Computed values

polar orthorhombic (Pca21) HfO2, clamped to the polar phase's (111) plane at +1% biaxial strain, in its own lowest orientation
functional: r²SCAN+rVV10
average Bader charge per Hf atom: 2.73 e
average Bader charge per O atom: -1.37 e

antipolar orthorhombic (Pbca) Hf0.5Zr0.5O2, clamped to the polar phase's (111) plane at +1% biaxial strain, in its own lowest orientation, one quasi-random Hf16Zr16O64 cell
functional: r²SCAN+rVV10
average Bader charge per Hf atom: 2.73 e
average Bader charge per Zr atom: 2.69 e
average Bader charge per O atom: -1.36 e